First-principles data

Calculations on orthorhombic In2S3 in #36 (evaluated at temperature T = 300 K) with r2SCAN+rVV10 yield a cutoff frequency for 50% of the phonon heat transport of 34 1/cm and a cutoff frequency for 90% of the phonon heat transport of 89 1/cm.
Calculations on orthorhombic CrOCl in #59 (evaluated at temperature T = 600 K) with r2SCAN+U+rVV10 yield a cutoff frequency for 50% of the phonon heat transport of 92 1/cm and a cutoff frequency for 90% of the phonon heat transport of 292 1/cm.